Simulation summary

compound & case & functional & remark & minimum removal energy over the sites sampled, any ligands coming from the surface [eV] \\
\hline
clean C(100)-(2×1) surface of diamond, with symmetric dimers, after uptake of 4.0 Cl atoms/nm² & removal of one surface atom as CCl(g), 1.01 nm² cell & rev-vdW-DF2//r2SCAN+rVV10 & not checked against measurements; an upper bound; its electronic state is in doubt; r2SCAN+rVV10's magnetism here may be an artefact & 8.69 \\
clean 4H-SiC(11-20) after uptake of 14.9 HCl/nm² & removal of one surface atom as SiCl4(g), 1.07 nm² cell & rev-vdW-DF2//r2SCAN+rVV10 & not checked against measurements; a rebuilt layer, which a real surface needn't reach; an upper bound & 3.54 \\
initially bare Si(100), with buckled dimers (p(2×2)), after adsorbing 1.7 S per nm² & removal of one surface atom as Si(g), 1.18 nm² cell & HSE06//r2SCAN+rVV10 & not checked against measurements; an upper bound & 5.18 \\
GaN (10-10) surface, bare before adsorption, with 4.1 × 10¹⁴ H atoms/cm² adsorbed & removal of one surface atom as NH3(g), 0.99 nm² cell & rev-vdW-DF2//r2SCAN+rVV10 & not checked against measurements; an upper bound & 3.31 \\
HCl/hexagonal La2O3(0001) at 5.8 HCl nm⁻², from the clean surface & removal of one surface atom as LaCl3(g), 1.20 nm² cell & r2SCAN+rVV10 & not checked against measurements; a rebuilt layer, which a real surface needn't reach; an upper bound & 6.11 \\
initially bare Pd(100), after adsorbing 19.8 Cl per nm² & removal of one surface atom as Pd(g), 1.21 nm² cell & r2SCAN+rVV10 & not checked against measurements; a rebuilt layer, which a real surface needn't reach; an upper bound; its electronic state is in doubt; r2SCAN+rVV10's magnetism here may be an artefact & 4.79 \\
I-covered Rh(100) at a coverage of 10.5 I atoms/nm², starting from the clean surface & removal of one surface atom as RhI4(g), 1.15 nm² cell & RPBE//r2SCAN+rVV10 & not checked against measurements; a rebuilt layer, which a real surface needn't reach; an upper bound; r2SCAN+rVV10's magnetism here may be an artefact & 0.58 \\
restructured low-cristobalite SiO2(101) carrying NH2, after uptake of 1.2 HCl nm⁻² & removal of one surface atom as H2O(g), 1.63 nm² cell & RPBE//r2SCAN+rVV10 & not checked against measurements; an upper bound; the surface is metastable, as it has a lower form & 3.54 \\
reconstructed hydroxylated tetragonal SrTiO3(001) with SrO termination, μ2-OH bridging two Sr plus lattice OH, after substitution of 6.6 OH/nm² by Cl & removal of one surface atom as TiCl4(g), 1.21 nm² cell & rev-vdW-DF2//r2SCAN+rVV10 & not checked against measurements; a rebuilt layer, which a real surface needn't reach; an upper bound & 7.71 \\
Br-covered Nb(110) at a coverage of 4.3 Br atoms/nm², starting from the clean surface & removal of one surface atom as NbBr3(g), 0.92 nm² cell & r2SCAN+rVV10 & not checked against measurements; an upper bound & 9.40 \\
Cl-exchanged Ge(110):H (one H per top Ge atom) with 2.2 H per nm² converted to Cl & removal of one surface atom as GeCl2(g), 1.36 nm² cell & rev-vdW-DF2//r2SCAN+rVV10 & not checked against measurements; an upper bound & 3.10 \\